First-principles data

compound  space group  functional  remark  top zone-centre optical mode [cm-1]
MgHgGe2As4  I-4, tetragonal  MACE-MPA-0 (machine-learned potential)  without LO-TO splitting  280
SrCrS2  P4/nmm, tetragonal  PET-OMat-S (machine-learned potential)  without LO-TO splitting  346